First-principles data

Task: estimate the DFT-LDA result for cubic N2 Te1 [Fd-3m, No. 227].
Answer: calculated E<sub>g</sub> 0.0 eV

Q: What does HSE06 hybrid DFT give for rhombohedral Au1 La1 O2 [R-3m, No. 166]?
A: The calculated E<sub>g</sub> is 3.8 eV.

Task: estimate the PBEsol+DMFT result for tetragonal S1 V2 [P4/nmm, No. 129].
Answer: calculated E<sub>g</sub> 0.0 eV

Q: What does optB88-vdW give for Bi2Si2O7 [C2/m] (at 6 GPa)?
A: The calculated E<sub>g</sub> is 2.5 eV.